We ran r2SCAN+rVV10 on non-crystalline C-H-Si (21 at.% H and 17 at.% Si, balance C, mass density 2.788 g cm⁻³) (remark: a learned potential made the glass; the glass is under strong stress; this method failed its lab check; its conductivities tend to be low) and found that its κAF at 600 K is 1.63 W/m-K.
When non-crystalline Si0.48Al0.32Y0.2O1.74 is calculated with r2SCAN+rVV10 (remark: a learned potential made the glass; this method failed its lab check; its conductivities tend to be low), the κAF at 600 K is 1.01 W/m-K.
When amorphous B68C32 at 1.972 g/cm³ is calculated with r2SCAN+rVV10 (remark: a learned potential made the glass; this method failed its lab check; its conductivities tend to be low), the κAF at 100 K is 0.413 W/m-K, the κAF at 150 K is 0.725 W/m-K, the κAF at 200 K is 1.01 W/m-K, the κAF at 250 K is 1.24 W/m-K, the κAF at 400 K is 1.67 W/m-K and the κAF at 500 K is 1.83 W/m-K.
When non-crystalline Si-B-H (34 at.% B and 13 at.% H, balance Si, mass density 2.191 g cm⁻³) is calculated with r2SCAN+rVV10 (remark: a learned potential made the glass; this method failed its lab check; its conductivities tend to be low), the κAF at 100 K is 0.365 W/m-K, the κAF at 150 K is 0.488 W/m-K, the κAF at 200 K is 0.560 W/m-K, the κAF at 250 K is 0.603 W/m-K, the κAF at 400 K is 0.662 W/m-K and the κAF at 500 K is 0.679 W/m-K.
When non-crystalline Ti0.35Si0.33Nb0.32O2.16 is calculated with r2SCAN+rVV10 (remark: a learned potential made the glass; this method failed its lab check; its conductivities tend to be low), the κAF at 600 K is 0.950 W/m-K.
When amorphous Hf60Y30Al10 oxynitride with 50% N is calculated with r2SCAN+rVV10 (remark: a learned potential made the glass; this method failed its lab check; its conductivities tend to be low), the κAF at 600 K is 0.904 W/m-K.
We ran r2SCAN+rVV10 on non-crystalline Sn0.44Al0.3Si0.14In0.12O1.79 (remark: a learned potential made the glass; this method failed its lab check; its conductivities tend to be low) and found that its κAF at 600 K is 0.937 W/m-K.
When non-crystalline Si0.55Y0.36Mg0.09O1.73 is calculated with r2SCAN+rVV10 (remark: a learned potential made the glass; this method failed its lab check; its conductivities tend to be low), the κAF at 100 K is 0.411 W/m-K, the κAF at 150 K is 0.554 W/m-K, the κAF at 200 K is 0.649 W/m-K, the κAF at 250 K is 0.716 W/m-K, the κAF at 400 K is 0.830 W/m-K and the κAF at 500 K is 0.870 W/m-K.
We ran r2SCAN+rVV10 on non-crystalline In0.75Sn0.25O1.63 (remark: a learned potential made the glass; this method failed its lab check; its conductivities tend to be low) and found that its κAF at 100 K is 0.443 W/m-K, its κAF at 150 K is 0.579 W/m-K, its κAF at 200 K is 0.673 W/m-K, its κAF at 250 K is 0.738 W/m-K, its κAF at 400 K is 0.836 W/m-K and its κAF at 500 K is 0.865 W/m-K.
When non-crystalline Si–N (58 at.% Si and 42 at.% N, mass density 2.717 g cm⁻³) is calculated with r2SCAN+rVV10 (remark: a learned potential made the glass; this method failed its lab check; its conductivities tend to be low), the κAF at 100 K is 0.459 W/m-K, the κAF at 150 K is 0.693 W/m-K, the κAF at 200 K is 0.853 W/m-K, the κAF at 250 K is 0.962 W/m-K, the κAF at 400 K is 1.13 W/m-K and the κAF at 500 K is 1.18 W/m-K.
When non-crystalline Al0.5Ge0.5O1.75 is calculated with r2SCAN+rVV10 (remark: a learned potential made the glass; this method failed its lab check; its conductivities tend to be low), the κAF at 100 K is 0.431 W/m-K, the κAF at 150 K is 0.609 W/m-K, the κAF at 200 K is 0.735 W/m-K, the κAF at 250 K is 0.826 W/m-K, the κAF at 400 K is 0.978 W/m-K and the κAF at 500 K is 1.03 W/m-K.
We ran r2SCAN+rVV10 on non-crystalline Nb0.61La0.17Ti0.12Si0.1O2.22 (remark: a learned potential made the glass; this method failed its lab check; its conductivities tend to be low) and found that its κAF at 600 K is 0.894 W/m-K.